{"formula": "CaEu4N3", "sg": "No. 160", "xc": "r²SCAN", "formation energy from the elements [eV/atom]": -1.00}
{"formula": "Li4NH", "sg": "No. 88", "xc": "HSE06", "calculated E_gap [eV]": 3.01}
{"formula": "Np2In5Bi", "sg": "Pbam", "xc": "r²SCAN", "maximum atomic magnetic moment μ_max [μB]": 3.85, "μ0M [T]": 0.00, "Fermi-level spin polarization magnitude [%]": 0.0, "lowest energy among non-FM spin configurations, referenced to FM [meV per magnetic atom]": -226}
{"formula": "MnPt7", "sg": "No. 225", "xc": "r²SCAN", "atomic volume [Å³/atom]": 15.2}